DFT results

Crystal & System & Functional & Al-N bond length within the adsorbate [Å] & Longest C-N bond length within the adsorbate [Å] \\
\hline
Al(dmap) adsorbed on Al/Cu-terminated θ-CuAl2(101) & dmap: 1-dimethylamino-2-propoxide & rev-vdW-DF2 & 2.11 & 1.49 \\